Computed values

formula; system; theory; remark; ⁶⁷Zn quadrupole coupling C_Q (eQV_zz/h) [MHz]
amorphous InGaZnO4 of low density (5.53 g/cm³); "Zn atom (bonded to 4 O; 3.24 Å from the defect) at an O vacancy holding one H (charge -1; as H on metal; the missing O was bonded to 1 Ga and 2 Zn; nearest metals Zn at 1.8 Å, Zn at 2.5 Å, Ga at 2.7 Å, Zn at 3.4 Å and Ga at 3.8 Å)"; LAK on r²SCAN geometries; "such values missed their lab check; a learned potential made the glass; metals trap two of the electrons, and in HSE06 such forms are almost never as stable as charge +1"; 33.2